Calculated properties

formula	symmetry	system	theory	remark	result
K₂Dy₄Cu₄S₉	C2/m	-	r²SCAN	-	B0 61 GPa
RbZr₂Ti₄Si₁₀AsTe	Imm2	-	r²SCAN	-	magnetization M 0.00 Bohr magnetons per atom
MgTiVO4	P4122	(102) surface	r²SCAN+U	may be polar	surface energy γ 1.64 J/m2
Zr₆Ni₇Ga₁₆	Fm3̄m	-	r²SCAN	-	magnetization M 0.00 Bohr magnetons per atom